2×1-reconstructed Ge(100) with both atoms of each dimer terminated by one H apiece, reaction BuSH → SBu* + H* (by S-H scission; BuSH = butanethiol), 1.28 nm² slab cell, gas phase at 10 Pa; transition-state theory on r²SCAN+rVV10 (remark: this method missed its lab check on sticking probabilities; the product can fall back, so it assumes a further step that takes 1 s); log10 of the net rate per site in s⁻¹, ignoring competing reactions (150 °C): -12.3; log10 of the net rate per site in s⁻¹, ignoring competing reactions (250 °C): -10.2; log10 of the net rate per site in s⁻¹, ignoring competing reactions (350 °C): -10.4; log10 of the net rate per site in s⁻¹, ignoring competing reactions (450 °C): -10.8
beta-Ga2O3 (space group C2/m), Mg on Ga's site next to interstitial H, charge +1, spin 1/2, on the Ga site with 6 O at a mean 2.00 Å, about C1 symmetry, nucleus: O with 2 Ga at 1.82 Å and 1 Mg at 1.97 Å, 2.83 Å from the atom with the most spin; r²SCAN on HSE06 geometries; quadrupole coupling eQVzz/h of ¹⁷O: 5.02 MHz; net spin on the atom (in its Voronoi cell): 0.058 electrons
zincite (zinc oxide), arsenic atom occupying an oxygen lattice site, ground-state structure at each charge state q; HSE06 hybrid DFT (remark: it may have changed its form; not checked against measurements); transition level above the valence band top at -2% biaxial strain in the (001) plane (+1/0): 1.371 eV
L12 scandium trialuminide (space group Pm-3m, #221), beryllium atom occupying a scandium lattice site; DFT (PBEsol) (remark: not checked against measurements); change in formation energy at a hydrostatic volume change of -1.5%: -37 meV; change in formation energy at a hydrostatic volume change of +1.5%: 32 meV; change in formation energy at -2% biaxial strain in the (001) plane in the most favourable orientation: -122 meV; change in formation energy at +2% biaxial strain in the (001) plane in the most favourable orientation: 32 meV; change in formation energy at -1% strain under uniaxial stress along [100] in the most favourable orientation: -22 meV; change in formation energy at +1% strain under uniaxial stress along [100] in the most favourable orientation: 3 meV